Calculated properties

K adatom on a freestanding GaSe monolayer was studied in HSE06 (remark: depends on the cell's size; not checked against measurements), where its binding energy of the free neutral atom to the sheet (positive if bound) equals 0.95 eV.
interstitial Mo inside the layer in free-standing monolayer 2H-WS2 was studied in r2SCAN+rVV10 (remark: the same atoms are lower as another defect; not checked against measurements), where its binding energy of the free neutral atom to the sheet (positive if bound) equals 0.76 eV.